First-principles data

PBE predicts that FePtPdNi (Pmmm) has an average volume per atom of 13.7 A^3/atom.
PBEsol gives Sn₃SiGe₅C₉ (P31m, #157) (ε_biax = -2% in the (0001) plane) (remark: doubtful) an energy relative to the unstrained structure of 14.32 meV/atom.
PBE gives CsLaO₂ (P6₃/mmc, #194) (remark: doubtful) a harmonic mean of the directional hole effective masses of 1.562 m_0.
MS2 predicts that P₂Se₅ (Fdd2, #43) (remark: doubtful: it includes the strain energy of another functional's geometry) has a ΔH_f of 0.14 eV atom⁻¹.
PW91 predicts that GeBiSbS4 (I-4m2) (remark: doubtful: it includes the strain energy of another functional's geometry) has a ΔH_f of -0.20 eV atom⁻¹.
GW (G0W0@PBE) predicts that zinc-blende Si₀.₅Sn₀.₅ (+2% strain along the [111] axis, no transverse cell relaxation) has a calculated band gap of 0.66 eV.
HSE06 predicts that tetragonal zircon BiVO₄ (I4₁/amd, #141) (under 9 GPa) has a calculated band gap of 3.25 eV.
r2SCAN predicts that CdAl₂ (P3̄m1, #164) has an average volume per atom of 18.1 A^3/atom.